First-principles data

Hg3Sb2Br2 (space group P-1) by r²SCAN+rVV10 → EFG tensor eigenvalue V_zz for Sb -19.2 ×10²¹ V/m², η of the EFG at Sb 0.64, absolute value of the nuclear quadrupole coupling constant of antimony 252 MHz, highest zero-field quadrupole resonance frequency of the Sb nuclei 70.8 MHz, EFG tensor eigenvalue V_zz for Br 32.9 ×10²¹ V/m², η of the EFG at Br 0.08